DFT results

* CeNi₄Si (cerium nickel silicide) in Cmmm, (110) slab, top layer Ni, then NiSi: r2SCAN work function Φ 4.7 eV
* Ba4SrAu3 in Cc, (132) surface, ending in Ba4SrAu3 over Ba4SrAu3: r2SCAN work function Φ 2.5 eV
* intermetallic Ir₄PtAl₅ (100) in P4/mmm, top layer 3 Al (out of 5 Al), then Ir₄Pt: r2SCAN work function Φ 3.9 eV
* Mn3FeSi4 in R3, (01-12) surface, ending in half a plane of Si over MnSi and Mn: r2SCAN work function Φ 4.4 eV
* V₃Co₂₀B₆ (vanadium cobalt boride) in Fm-3m, (110) slab, top layer V₃Co₆B₂, then Co: r2SCAN work function Φ 4.5 eV
* intermetallic LaMg₂Ni₉ (0001) in R-3m, top layer LaNi₂, then 3 Ni: r2SCAN work function Φ 3.3 eV
* intermetallic LaIrPtAl₂ (100) in P4/nmm, top layer LaIrPtAl₂, then LaIrPtAl₂: r2SCAN work function Φ 3.9 eV
* HfZrAs₂Te₂ (001) in Imm2, top layer Te, then Hf: r2SCAN work function Φ 5.5 eV
* Ba₅Hf₄S₁₃ (barium hafnium sulfide) in I4/mmm, (102) slab, top layer BaS, then HfS₂: r2SCAN+rVV10 work function Φ 4.0 eV
* BaIrAl9 in P63/mmc, (0001) surface, ending in 3 Al over 3 Al: r2SCAN work function Φ 4.3 eV
* intermetallic U₂Co₂In (201) in P4/mbm, top layer Co, then U: r2SCAN work function Φ 3.1 eV
* Zr₂₃S₃₂ (zirconium sulfide) in P1, (100) slab, top layer S (out of Zr₄S₈), then Zr₄S₆ (out of Zr₅S₈) and ZrS: r2SCAN work function Φ 4.4 eV
* intermetallic Ca₂NiAl₃ (10-11) in P6₃/mmc, top layer a half layer of Ca, then Al: r2SCAN work function Φ 3.6 eV
* V₂CP MAX phase (0001), top layer V, then C: r2SCAN work function Φ 4.5 eV
* ScTa₄C₅ (scandium tantalum carbide) in R-3m, (10-11) slab, top layer C, then Ta, C, C, Ta and Ta: r2SCAN work function Φ 5.4 eV
* Ti3Mn3SiAs2 in P-62m, (11-21) surface, ending in MnSi over Ti: r2SCAN work function Φ 4.2 eV